DFT results

- TiNiRhSn [I-4m2]: r²SCAN mean imaginary part of the interband dielectric function from 800 to 2500 nm 29
- ScTi3Sn2C2 [P3m1]: r²SCAN mean imaginary part of the interband dielectric function from 800 to 2500 nm 29
- In5NbRh6 [#65]: r²SCAN mean imaginary part of the interband dielectric function from 800 to 2500 nm 25
- Hf3Zr3AlBi2 [P-62m]: r²SCAN mean imaginary part of the interband dielectric function from 800 to 2500 nm 31
- Fe2O9PdSr3 [#164]: r2SCAN+U mean imaginary part of the interband dielectric function from 800 to 2500 nm 14
- YZrZn [Cmcm]: r²SCAN mean imaginary part of the interband dielectric function from 800 to 2500 nm 34
- As4GaSr4 [#137]: r2SCAN+rVV10 mean imaginary part of the interband dielectric function from 800 to 2500 nm 5.5
- Ag2BaBi2 [#129]: r2SCAN+rVV10 mean imaginary part of the interband dielectric function from 800 to 2500 nm 14
- Ga4HfSc [#71]: r²SCAN mean imaginary part of the interband dielectric function from 800 to 2500 nm 32
- CuHfIrRh [#47]: r²SCAN mean imaginary part of the interband dielectric function from 800 to 2500 nm 24
- Nb3Sn2Ti2 [#12]: r²SCAN mean imaginary part of the interband dielectric function from 800 to 2500 nm 43
- ZrCuGeAs [P4/nmm]: r²SCAN mean imaginary part of the interband dielectric function from 800 to 2500 nm 30
- As2CuPd7 [#139]: r²SCAN mean imaginary part of the interband dielectric function from 800 to 2500 nm 34
- AuBiPd2 [#123]: r²SCAN mean imaginary part of the interband dielectric function from 800 to 2500 nm 34
- YRe4Si2 [P42/mnm]: r²SCAN mean imaginary part of the interband dielectric function from 800 to 2500 nm 18
- AlTa3V8 [#156]: r²SCAN mean imaginary part of the interband dielectric function from 800 to 2500 nm 57
- AsCHf2 [#194]: r²SCAN mean imaginary part of the interband dielectric function from 800 to 2500 nm 8.4
- Au8CaZn2 [#12]: r²SCAN mean imaginary part of the interband dielectric function from 800 to 2500 nm 55
- Ag2AuBi [Cmcm]: r²SCAN mean imaginary part of the interband dielectric function from 800 to 2500 nm 46
- CTaZr [#156]: r²SCAN mean imaginary part of the interband dielectric function from 800 to 2500 nm 27
- Ga4Ru5Ti [#123]: r²SCAN mean imaginary part of the interband dielectric function from 800 to 2500 nm 17
- Ir3RuSc4 [#139]: r²SCAN mean imaginary part of the interband dielectric function from 800 to 2500 nm 37
- LaSTe [#129]: r2SCAN+rVV10 mean imaginary part of the interband dielectric function from 800 to 2500 nm 2.2
- NiPdPtRh [#119]: r²SCAN mean imaginary part of the interband dielectric function from 800 to 2500 nm 71